DFT results

Task: estimate the PET-OMat-S (machine-learned potential) result for the barium iron oxide BaFe₂O₆ (space group P3̄1m, no. 162) (remark: not the ground state).
Answer: elastic constant C44 32.79 GPa, highest zone-centre vibration of the computed cell 595.8 cm⁻¹, Poisson's ratio (Hill average) 0.313, longitudinal speed of sound in a polycrystal 5.530 km/s, transverse speed of sound in a polycrystal 2.887 km/s and elastic Debye temperature 397.6 K

Task: estimate the HSE06+D3 result for the zirconium sulfide ZrS₃ (space group P2₁/m, no. 11) (ε_[100] = -1%, uniaxial).
Answer: lowest optical phonon at the zone centre (negative if imaginary) 76.81 cm⁻¹

Task: estimate the DFT-PBEsol result for Hg₂OTe (space group I4̄2d, no. 122).
Answer: volume 24.4 Å³ per atom

Q: What does DFT-PBEsol give for La₃Y₃InGa₂Ge₃ (space group C2, no. 5)?
A: The density of states within about 0.4 eV of the Fermi level is 0.745 states/eV per atom.

Task: estimate the PET-OMAD-S (machine-learned potential) result for the vanadium cobalt germanide VCoGe (space group P6₃/mmc, no. 194) ((0001) plane strained biaxially by -0.8%) (remark: without LO-TO splitting).
Answer: top optical phonon 313 cm⁻¹

Task: estimate the SevenNet-l3i5 (machine-learned potential) result for the magnesium gadolinium platinum germanide MgGdPtGe₂ (space group I4̄m2, no. 119).
Answer: energy of formation -0.77 eV per atom

Q: What does r2SCAN+SOC give for the cesium potassium gold bromide CsK₂Au₃Br₆ (space group C2/m, no. 12)?
A: The calculated band gap is 3.32 eV.

Task: estimate the WC result for the lead tin oxide Pb₃SnO₆ (space group R3̄, no. 148) (under 1.5 GPa).
Answer: volume 14.1 Å³ per atom